{"formula": "Cu7Ge", "sg": "Immm", "xc": "r2SCAN+rVV10", "density of states within about 0.4 eV of the Fermi energy [states/eV per atom]": 0.274}
{"formula": "CsCl-type nickel monoaluminide", "case": "silver substitutional on aluminum, 1 out of 16", "xc": "AM05", "density of states within about 0.4 eV of the Fermi energy [states/eV per atom]": 0.451}
{"formula": "AlAuTa2", "sg": "P4/mmm", "xc": "DFT-r2SCAN", "density of states within about 0.4 eV of the Fermi energy [states/eV per atom]": 0.507}
{"formula": "Sn2GeSi", "sg": "P63mc", "xc": "DFT-PBEsol", "density of states within about 0.4 eV of the Fermi energy [states/eV per atom]": 0.243}
{"formula": "Pd2Nb", "sg": "Immm", "case": "zirconium substitutional on niobium, 1 out of 9", "xc": "DFT-PBEsol", "density of states within about 0.4 eV of the Fermi energy [states/eV per atom]": 0.633}
{"formula": "Al3RhCa2", "sg": "P63/mmc", "case": "neutral aluminum on the rhodium site, periodic cell with 36 atoms", "xc": "DFT-r2SCAN", "density of states within about 0.4 eV of the Fermi energy [states/eV per atom]": 0.431}
{"formula": "Sn4Ge5Si7", "sg": "Cm", "xc": "DFT-r2SCAN", "density of states within about 0.4 eV of the Fermi energy [states/eV per atom]": 0.049}
{"formula": "WTa2N3", "sg": "P3", "case": "neutral vacancy on the nitrogen sublattice, periodic cell with 36 atoms", "xc": "r2SCAN+SOC", "density of states within about 0.4 eV of the Fermi energy [states/eV per atom]": 0.318}
{"formula": "PtHf6Ge2", "sg": "P31m", "xc": "DFT-r2SCAN", "density of states within about 0.4 eV of the Fermi energy [states/eV per atom]": 0.785}
{"formula": "IrRh2Pt", "sg": "P4/mmm", "xc": "r2SCAN-L", "density of states within about 0.4 eV of the Fermi energy [states/eV per atom]": 1.250}
{"formula": "MoTiHfSi6", "sg": "P2", "case": "silver substitutional on titanium, 1 out of 4", "xc": "DFT-HSE06", "density of states within about 0.4 eV of the Fermi energy [states/eV per atom]": 0.244}
{"formula": "AlV2Ti3", "sg": "Cmmm", "xc": "r2SCAN+D3(BJ)", "density of states within about 0.4 eV of the Fermi energy [states/eV per atom]": 1.374}
{"formula": "Au2Nb", "sg": "P6/mmm", "case": "cadmium substitutional on niobium, 1 out of 9", "xc": "DFT-HSE06", "density of states within about 0.4 eV of the Fermi energy [states/eV per atom]": 0.314}
{"formula": "IrCoLa", "sg": "Imma", "case": "platinum substitutional on cobalt, doped with 12.5% platinum", "xc": "DFT-HSE06", "density of states within about 0.4 eV of the Fermi energy [states/eV per atom]": 0.536}
{"formula": "MgPt9Al2", "sg": "P4/mmm", "case": "neutral Pt vacancy (site 1 of 4), 48-atom cell", "xc": "OFR2", "density of states within about 0.4 eV of the Fermi energy [states/eV per atom]": 0.669}
{"formula": "titanium trialuminide (TiAl3)", "sg": "I4/mmm", "case": "indium substitutional on aluminum (site 3 of 5), doped with 8.33% indium", "xc": "DFT-PBEsol", "density of states within about 0.4 eV of the Fermi energy [states/eV per atom]": 0.393}
{"formula": "SnCoHf2", "sg": "P21/m", "xc": "AM05", "density of states within about 0.4 eV of the Fermi energy [states/eV per atom]": 0.805}
{"formula": "InSb2Te4", "case": "sheet", "xc": "MS0", "density of states within about 0.4 eV of the Fermi energy [states/eV per atom]": 0.373}
{"formula": "Y2Ge", "sg": "P31m", "xc": "DFT-PBEsol", "density of states within about 0.4 eV of the Fermi energy [states/eV per atom]": 1.228}
{"formula": "Ag2Ti", "sg": "P4/nmm", "xc": "DFT-PBEsol", "density of states within about 0.4 eV of the Fermi energy [states/eV per atom]": 0.520}
{"formula": "Al5GaSrBa4", "sg": "P-6m2", "case": "neutral vacancy on the barium sublattice (14-fold site), periodic cell with 33 atoms", "xc": "DFT-r2SCAN", "density of states within about 0.4 eV of the Fermi energy [states/eV per atom]": 0.690}
{"formula": "GaAg3Y4", "sg": "R-3m", "xc": "HISS", "density of states within about 0.4 eV of the Fermi energy [states/eV per atom]": 0.542}
{"formula": "Au2Mn", "sg": "Pnma", "case": "neutral vacancy on the gold sublattice (site 2 of 2), periodic cell with 24 atoms", "xc": "DFT-PBEsol", "density of states within about 0.4 eV of the Fermi energy [states/eV per atom]": 0.543, "spin polarisation near the Fermi level [%]": -0.44, "net magnetic moment of the simulation cell (spin only) [μ_B]": 0.232, "largest local magnetic moment (spin contribution) [μ_B]": 4.011}
{"formula": "RhLaSiN", "sg": "P4/nmm", "case": "neutral lanthanum on the rhodium site, periodic cell with 32 atoms", "xc": "DFT-PBEsol", "density of states within about 0.4 eV of the Fermi energy [states/eV per atom]": 0.358}